{"compound": "CsZnSbBr6", "space_group": "No. 149", "method": "DFT (PBEsol)", "elastic constant C44 [GPa]": 5.07, "highest zone-centre vibration of the computed cell [cm⁻¹]": 190.3, "Poisson's ratio (Hill average)": 0.344, "longitudinal speed of sound in a polycrystal [km/s]": 2.279, "transverse speed of sound in a polycrystal [km/s]": 1.110, "elastic Debye temperature [K]": 110.5}
{"compound": "TaCu2", "space_group": "P6/mmm", "method": "EAM (force field)", "elastic constant C44 [GPa]": 35.50, "Poisson's ratio (Hill average)": 0.331, "longitudinal speed of sound in a polycrystal [km/s]": 4.088, "transverse speed of sound in a polycrystal [km/s]": 2.057, "elastic Debye temperature [K]": 286.9}
{"compound": "ordered InP0.6As0.4", "space_group": "No. 119", "method": "PET-OMAD-S (machine-learned potential)", "elastic constant C44 [GPa]": 38.60, "Poisson's ratio (Hill average)": 0.295, "Vickers hardness (empirical estimate) [GPa]": 4.328, "longitudinal speed of sound in a polycrystal [km/s]": 4.392, "transverse speed of sound in a polycrystal [km/s]": 2.366, "elastic Debye temperature [K]": 263.8}
{"compound": "ordered Ca2BO3Br0.5Cl0.5", "space_group": "No. 156", "method": "MACE-MPA-0+D3(BJ) (machine-learned potential)", "elastic constant C44 [GPa]": 10.51, "Poisson's ratio (Hill average)": 0.335, "longitudinal speed of sound in a polycrystal [km/s]": 5.499, "transverse speed of sound in a polycrystal [km/s]": 2.739, "elastic Debye temperature [K]": 368.0}
{"compound": "Y2LiSn", "space_group": "No. 123", "method": "PET-OMAD-S (machine-learned potential)", "elastic constant C44 [GPa]": 45.83, "Poisson's ratio (Hill average)": 0.248, "longitudinal speed of sound in a polycrystal [km/s]": 4.146, "transverse speed of sound in a polycrystal [km/s]": 2.401, "elastic Debye temperature [K]": 273.5}
{"compound": "CaLaIr", "space_group": "P3m1", "method": "PET-MAD-S 1.6 (machine-learned potential)", "elastic constant C44 [GPa]": 7.34, "Poisson's ratio (Hill average)": 0.326, "longitudinal speed of sound in a polycrystal [km/s]": 2.528, "transverse speed of sound in a polycrystal [km/s]": 1.283, "elastic Debye temperature [K]": 132.9}
{"compound": "CuGa2S4", "space_group": "No. 82", "method": "MACE-MPA-0 (machine-learned potential)", "elastic constant C44 [GPa]": 29.70, "Poisson's ratio (Hill average)": 0.281, "longitudinal speed of sound in a polycrystal [km/s]": 4.130, "transverse speed of sound in a polycrystal [km/s]": 2.281, "elastic Debye temperature [K]": 275.7}
{"compound": "Sc2Hf3N4", "space_group": "No. 164", "method": "PET-OMAD-S (machine-learned potential)", "elastic constant C44 [GPa]": 110.4, "Poisson's ratio (Hill average)": 0.239, "longitudinal speed of sound in a polycrystal [km/s]": 5.975, "transverse speed of sound in a polycrystal [km/s]": 3.501, "elastic Debye temperature [K]": 497.9}
{"compound": "Sr2FeO2F2", "space_group": "No. 139", "method": "MACE-MPA-0 (machine-learned potential)", "elastic constant C44 [GPa]": 28.19, "Poisson's ratio (Hill average)": 0.286, "longitudinal speed of sound in a polycrystal [km/s]": 5.401, "transverse speed of sound in a polycrystal [km/s]": 2.956, "elastic Debye temperature [K]": 392.4}
{"compound": "ScBi2O4Br", "space_group": "No. 123", "method": "PET-MAD-S 1.6 (machine-learned potential)", "elastic constant C44 [GPa]": 25.31, "Poisson's ratio (Hill average)": 0.270, "longitudinal speed of sound in a polycrystal [km/s]": 4.223, "transverse speed of sound in a polycrystal [km/s]": 2.372, "elastic Debye temperature [K]": 309.3}
{"compound": "ZrPt6Si4", "space_group": "No. 187", "method": "DFT (PBEsol)", "elastic constant C44 [GPa]": 44.64, "Poisson's ratio (Hill average)": 0.397, "longitudinal speed of sound in a polycrystal [km/s]": 4.587, "transverse speed of sound in a polycrystal [km/s]": 1.900, "elastic Debye temperature [K]": 259.1}
{"compound": "YRu", "space_group": "No. 194", "method": "MACE-MPA-0 (machine-learned potential)", "elastic constant C44 [GPa]": 28.51, "Poisson's ratio (Hill average)": 0.328, "longitudinal speed of sound in a polycrystal [km/s]": 4.433, "transverse speed of sound in a polycrystal [km/s]": 2.243, "elastic Debye temperature [K]": 260.6}